Calculated properties

[r²SCAN+rVV10] zinc-blende GeSi: modulus of rigidity = 64 GPa, E = 154 GPa
[DFT (r2SCAN)] ErPt₇ (space group Fm3̄m, #225): formation energy from the elements = -0.55 eV/atom